{"compound": "LiLaAl", "space_group": "Imma", "method": "r2SCAN, from the Fermi surface", "mean plasma frequency [eV]": 3.69}